{"compound": "OH-terminated α-cristobalite SiO₂(101) with 4.9 single Si-OH groups per nm²", "system": "band of the Si-O stretch of OH bonded to Si (2 modes per cell) at the reacting site before the step Hf-O-H* + InMe3 → Hf-O-InMe2* + CH4 (earlier: HfCl4 binds at O-H and loses Cl as HCl, then H2O replaces the grafted group's Cl with OH, releasing HCl (three times)), simulation cell of 1.6 nm²", "method": "rev-vdW-DF2", "average length of the stretching bonds [Å]": 1.629}